DFT results

* 1L-PtS2 on polar 1L-Al2Te3 (α-In2Se3 type), 2×2 on √3×√3 cells, rotated by 30°, the polar layer strained to fit, as the polar layer's dipole switches from away from PtS2 to toward it: optB86b-vdW (remark: not checked against measurements; rough, as the gap is nearly or fully closed) change in the vacuum electrostatic potential offset V_top − V_bottom 2.398 V, change in the conduction band discontinuity ΔEc (PtS2 minus polar layer) -1.248 eV, change in the interlayer electrostatic potential offset (mean over PtS2 atoms minus mean over polar-layer atoms) 1.142 V